Computed values

crystal; symmetry; case; method; net magnetic moment μ [μB/atom]
cubic AlCoPtTi; F-43m; uniaxial [001] strain of +2.4%, laterally clamped; r²SCAN+rVV10; 0.50
CrVO4-type O4PV; -; ↑↑ spin arrangement; HSE03; 0.33